We ran r2SCAN+rVV10 on triclinic zinc orthoborate in P-1 and found that its electron density-of-states effective mass is 0.45 m0, its hole density-of-states effective mass is 6.10 m0, its smallest splitting between the lowest and next conduction bands near the conduction band minimum is 1.71 eV, its lightest principal electron mass is 0.44 m0, its electron effective mass in the heaviest direction is 0.46 m0 and its absolute CBM offset between spin channels is 0.00 eV.
We ran r2SCAN+rVV10 on trigonal magnesium hexafluorostannate in P-31c and found that its electron density-of-states effective mass is 0.63 m0, its hole density-of-states effective mass is 24.34 m0, its smallest splitting between the lowest and next conduction bands near the conduction band minimum is 1.09 eV, its lightest principal electron mass is 0.62 m0, its electron effective mass in the heaviest direction is 0.65 m0 and its absolute CBM offset between spin channels is 0.00 eV.
We ran r2SCAN+rVV10 on monoclinic GeAs2O7 in P21 and found that its electron density-of-states effective mass is 0.43 m0, its hole density-of-states effective mass is 9.80 m0, its smallest splitting between the lowest and next conduction bands near the conduction band minimum is 1.97 eV, its lightest principal electron mass is 0.40 m0, its electron effective mass in the heaviest direction is 0.46 m0 and its absolute CBM offset between spin channels is 0.00 eV.
Measurements on SiC (α, wurtzite, P63mc) find an electron mass of 0.6 m_e. When monoclinic silicon carbide in P21 is calculated with DFT (r2SCAN), the electron density-of-states effective mass is 0.66 m0, the hole density-of-states effective mass is 1.12 m0, the smallest splitting between the lowest and next conduction bands near the conduction band minimum is 0.15 eV, the lightest principal electron mass is 0.30 m0, the electron effective mass in the heaviest direction is 0.58 m0 and the absolute CBM offset between spin channels is 0.00 eV.
When SiBAsO6 in P21 is calculated with r2SCAN+rVV10, the electron density-of-states effective mass is 0.79 m0, the hole density-of-states effective mass is 15.69 m0, the smallest splitting between the lowest and next conduction bands near the conduction band minimum is 0.41 eV, the lightest principal electron mass is 0.68 m0, the electron effective mass in the heaviest direction is 1.20 m0 and the absolute CBM offset between spin channels is 0.00 eV.
When tetragonal Ge2SiO6 in P42/mnm is calculated with DFT (r2SCAN), the electron density-of-states effective mass is 0.34 m0, the hole density-of-states effective mass is 1.35 m0, the smallest splitting between the lowest and next conduction bands near the conduction band minimum is 2.03 eV, the lightest principal electron mass is 0.30 m0, the electron effective mass in the heaviest direction is 0.37 m0 and the absolute CBM offset between spin channels is 0.00 eV.
We ran a calculation of effective masses (r2SCAN on HSE06's structure, without spin-orbit coupling) on BiB3O6 in Pca21 and found that its electron density-of-states effective mass is 2.38 m0, its hole density-of-states effective mass is 5.29 m0, its direction-averaged hole mass is 2.10 m0, its smallest splitting between the lowest and next conduction bands near the conduction band minimum is 0.00 eV, its lightest principal electron mass is 1.42 m0 and its electron effective mass in the heaviest direction is 2.59 m0.
When hexagonal gallium(III) sulfide in P63cm is calculated with r2SCAN+rVV10, without spin-orbit coupling, at 300 K, the electron density-of-states effective mass is 0.43 m0 and the hole density-of-states effective mass is 4.38 m0.
Experimentally, CaO (phase not stated) has an electron mass of 0.5 m_e (700 K, Hall mobility). When hexagonal quicklime in P63/mmc is calculated with DFT (r2SCAN), the electron density-of-states effective mass is 0.45 m0, the hole density-of-states effective mass is 1.52 m0, the smallest splitting between the lowest and next conduction bands near the conduction band minimum is 3.04 eV, the lightest principal electron mass is 0.41 m0, the electron effective mass in the heaviest direction is 0.59 m0 and the absolute CBM offset between spin channels is 0.00 eV.
When monoclinic Rb2K2Bi2Si2O7(CO3)2 in C2 is calculated with r2SCAN, without spin-orbit coupling, at 300 K, the electron density-of-states effective mass is 0.98 m0 and the hole density-of-states effective mass is 3.92 m0.
When orthorhombic europium(II) metaborate in Pccn is calculated with r2SCAN, without spin-orbit coupling, at 300 K, the electron density-of-states effective mass is 0.42 m0 and the hole density-of-states effective mass is 23.13 m0.
We ran r2SCAN+rVV10 on CdAs2O6 in P-31m and found that its electron density-of-states effective mass is 0.29 m0, its hole density-of-states effective mass is 7.30 m0, its smallest splitting between the lowest and next conduction bands near the conduction band minimum is 2.86 eV, its lightest principal electron mass is 0.28 m0, its electron effective mass in the heaviest direction is 0.34 m0 and its absolute CBM offset between spin channels is 0.00 eV.
When rhombohedral La6WO12 in R-3 is calculated with r2SCAN+rVV10, the electron density-of-states effective mass is 13.44 m0, the hole density-of-states effective mass is 14.42 m0, the smallest splitting between the lowest and next conduction bands near the conduction band minimum is 0.06 eV, the lightest principal electron mass is 10.23 m0, the electron effective mass in the heaviest direction is 11.76 m0 and the absolute CBM offset between spin channels is 0.00 eV.
When orthorhombic gallium oxychloride in Pca21 is calculated with DFT (r2SCAN), the electron density-of-states effective mass is 0.47 m0, the hole density-of-states effective mass is 4.30 m0, the smallest splitting between the lowest and next conduction bands near the conduction band minimum is 2.97 eV, the lightest principal electron mass is 0.38 m0, the electron effective mass in the heaviest direction is 0.66 m0 and the absolute CBM offset between spin channels is 0.00 eV.
We ran r2SCAN, without spin-orbit coupling, at 300 K on monoclinic NaBiTiO4 in P21/c and found that its electron density-of-states effective mass is 3.19 m0 and its hole density-of-states effective mass is 9.19 m0.
We ran r2SCAN+rVV10 on orthorhombic TlHo2(AsO4)3 in Fddd and found that its electron density-of-states effective mass is 0.52 m0, its hole density-of-states effective mass is 5.20 m0, its smallest splitting between the lowest and next conduction bands near the conduction band minimum is 0.27 eV, its lightest principal electron mass is 0.48 m0, its electron effective mass in the heaviest direction is 0.63 m0 and its absolute CBM offset between spin channels is 0.00 eV.
We ran r2SCAN+rVV10, without spin-orbit coupling, at 300 K on Mg3In2AlP3Se3 in Pmn21 and found that its electron density-of-states effective mass is 0.19 m0 and its hole density-of-states effective mass is 1.35 m0.
When trigonal GdCu18In9Ga8O36 in P-3m1 is calculated with r2SCAN, without spin-orbit coupling, at 300 K, the electron density-of-states effective mass is 0.47 m0 and the hole density-of-states effective mass is 8.46 m0.
When monoclinic CaMg7Ni2O10 in C2/m is calculated with r2SCAN+U+rVV10, without spin-orbit coupling, at 300 K, the electron density-of-states effective mass is 4.14 m0 and the hole density-of-states effective mass is 7.13 m0.
When delafossite-type NdCuO2 is calculated with DFT (r2SCAN), the electron density-of-states effective mass is 1.53 m0, the hole density-of-states effective mass is 5.19 m0, the averaged hole mass from the r2SCAN meta-GGA is 2.35 m0, the smallest splitting between the lowest and next conduction bands near the conduction band minimum is 1.53 eV, the lightest principal electron mass is 0.62 m0 and the electron effective mass in the heaviest direction is 0.72 m0.
When w-boron nitride is calculated with a calculation of effective masses (r2SCAN on HSE06's structure, without spin-orbit coupling), the electron density-of-states effective mass is 0.66 m0, the hole density-of-states effective mass is 1.49 m0, the direction-averaged hole mass is 0.92 m0, the lightest principal electron mass is 0.30 m0, the electron effective mass in the heaviest direction is 0.50 m0 and the absolute CBM offset between spin channels is 0.00 eV.
We ran r2SCAN+rVV10 on orthorhombic Cs2AgI3 in Pnma and found that its electron density-of-states effective mass is 0.37 m0, its hole density-of-states effective mass is 2.37 m0, its smallest splitting between the lowest and next conduction bands near the conduction band minimum is 0.36 eV, its lightest principal electron mass is 0.27 m0, its electron effective mass in the heaviest direction is 0.46 m0 and its absolute CBM offset between spin channels is 0.00 eV.
We ran r2SCAN+rVV10 on tetragonal Mg4MnO5 in I4/m and found that its electron density-of-states effective mass is 0.36 m0, its hole density-of-states effective mass is 13.04 m0, its smallest splitting between the lowest and next conduction bands near the conduction band minimum is 0.64 eV, its lightest principal electron mass is 0.36 m0, its electron effective mass in the heaviest direction is 0.37 m0 and its absolute CBM offset between spin channels is 0.00 eV.
We ran r2SCAN+rVV10 on mullite-type Bi2Ga4O9 and found that its electron density-of-states effective mass is 0.69 m0, its hole density-of-states effective mass is 9.32 m0, its smallest splitting between the lowest and next conduction bands near the conduction band minimum is 0.76 eV, its lightest principal electron mass is 0.49 m0, its electron effective mass in the heaviest direction is 1.33 m0 and its absolute CBM offset between spin channels is 0.00 eV.